BiSb3P4S4 (space group P1)
functional: N12-SX
remark: doubtful: it includes the strain energy of another functional's geometry
energy relative to the composition-weighted average of SbPS and BiPS in their P1 forms: -7.179 meV atom⁻¹